Calculated properties

r2SCAN+SOC gives the (100) surface of YTe2 in P4/nmm (19.7 Å film) (remark: doubtful: it includes the strain energy of another functional's geometry) a surface energy σ of 0.35 J/m^2. r2SCAN-L predicts that a neutral H interstitial in TaNbMo5P7 in P3m1 (42-atom cell, from the pure elements) (remark: doubtful: it includes the strain energy of another functional's geometry) has a ΔE$_f$ of -0.02 eV. HISS predicts that a (010)-oriented Ti$_2$Ta$_2$Zn surface in Fmmm, orthorhombic (8.7 Å thick film) has an electron work function of 4.51 eV. r2SCAN+D3(BJ) predicts that the Br$_\text{S}$ defect (site 2 of 3) in wurtz-stannite Cu$_2$CdSiS$_4$ (1 in every 16 substituted) has a net spin magnetic moment per cell of 1 Bohr magnetons and a maximum site-projected spin moment of 0.269 Bohr magnetons. HSE predicts that PbN3Br in P21/m has a V/N of 18.7 A^3/atom. GGA-PBEsol gives a (010)-oriented BiMnSe$_3$ surface in P2$_1$/m, monoclinic (12.7 Å thick film) a surface energy σ of 0.33 J/m^2. HSE predicts that the Sc$_\text{W}$ defect in inverse trirutile WV$_2$O$_6$ (1 in every 4 substituted) has a substitutional energy of -2.24 eV. HSE predicts that Ga3AlP2Sb2 in Pm has a calculated energy gap of 0.61 eV. HSE predicts that a neutral Zr-on-Nb antisite in Zr4TiNbN6 in P3m1 (48-atom cell) has a DOS near E$_F$ (about ±0.4 eV) of 0.294 states/eV per atom. DFT-LDA gives Pb$_2$HgSnSe$_4$ in P2/m, monoclinic a DOS near E$_F$ (about ±0.4 eV) of 0.238 states/eV per atom. r²SCAN predicts that a (001)-oriented Ta$_3$WMo$_8$ surface in Immm, orthorhombic (14.3 Å thick film) has a surface energy σ of 3.64 J/m^2. HISS gives the In$_\text{Mo}$ defect in D019 MoCo$_3$ (1 in every 6 substituted) a DOS near E$_F$ (about ±0.4 eV) of 0.346 states/eV per atom, a spin polarisation in the vicinity of the Fermi level of 2.50 %, a net spin magnetic moment per cell of 34.92 Bohr magnetons and a maximum site-projected spin moment of 1.979 Bohr magnetons.